First-principles data

Formula & Case & Method & Distance r(H–Si) to the nearest Si (counting atoms neighbouring H or its initial position) [angstrom] & Longitudinal spring constant between hydrogen and its nearest silicon atom among the neighbors of its relaxed and initial positions [eV/Å²] & H–Si distance for the 2nd nearest Si atom among the neighbors of H and of its initial site [angstrom] & Longitudinal force constant between H and the 2nd nearest of the Si atoms neighboring it or its starting site [eV/Å²] & H–C distance for the 2 nearest C atoms among the neighbors of H and of its initial site [angstrom] & Longitudinal force constant between H and each of the 2 nearest C atoms neighboring it or its starting site [eV/Å²] \\
\hline
4H-SiC & H incorporated on the C sublattice (HC), polytype 4H, site C(k), defect charge +1, H off-site after relaxation & DFT-r2SCAN & 1.54 & 7.2 & 1.78 & -1.1 & 2.47 & 2.5 \\